Simulation summary

A Bi substitutional on Sn in Sc3RuCo2Sn3 in P-62m (site fraction 1/9) was studied in r2SCAN, where its cell length a equals 7.413 Å, its c-axis lattice parameter equals 3.479 Å, its ⟨d⟩ from the doped site to its 12 NNs equals 3.062 Å and its relative change in volume per atom equals 1.659 %.
Within PBEsol, a Fe substitutional on Co (site 2 of 3) in WCo4Al in P-3m1 (site fraction 1/24) is found to have a cell length a of 4.620 Å, a c-axis lattice parameter of 7.467 Å, a ⟨d⟩ from the doped site to its 6 NNs of 2.292 Å and a relative change in volume per atom of -0.004 %.